DFT results

monoclinic GaNa5Ge2 in P21/m by HSE06 hybrid DFT → computed band gap 0.40 eV
orthorhombic FeMn3Ge2 in Ibam by r2SCAN meta-GGA → magnetic moment 0.00 μB/atom
tetragonal TaHfN in P4/nmm by r2SCAN+DMFT at 600 K → magnetic ions' share of the states at the poorer edge of the gap by DMFT, taken as 0 if there is no gap or a wide band sets it 0.00 %
orthorhombic OsLa2 in Pnma by revTPSS → shear modulus 21 GPa, Young's modulus 56.4 GPa
Cr3Si-type NiV3 by DFT-LDA → repulsion by spin fluctuations μₛ 0.44
IrGe4 in P3121 by r2SCAN+rVV10 → density 9.25 g/cm³, energy above competing phases 25 meV/atom, cohesive energy 4.91 eV/atom, states at Fermi level 0.24 per eV per atom
cubic Al6WGe in Pm-3 by r2SCAN meta-GGA → formation energy -0.08 eV/atom
tetragonal CoCu2GeSe4 in I-4 by r2SCAN meta-GGA → density 5.60 g/cm³, energy above competing phases 0 meV/atom, cohesive energy 3.64 eV/atom [experiment: CoCu2GeSe4 (tetragonal, I-42m): density 5.55 g/cm³]
monoclinic Al2Ta3Si4(131) slab in C2 by r2SCAN meta-GGA → surface energy 2.17 J/m2
Ca4OCl6 in P63mc by HSE06 hybrid DFT → magnetic moment 0.00 μB/atom
tetragonal Ni5TiSc4 in P4/mmm by r2SCAN meta-GGA → density 5.71 g/cm³, energy above competing phases 21 meV/atom, cohesive energy 4.85 eV/atom, states at Fermi level 0.78 per eV per atom
TaMn2Pt9 in P4/mmm, (111) surface by r2SCAN meta-GGA → surface energy 2.04 J/m2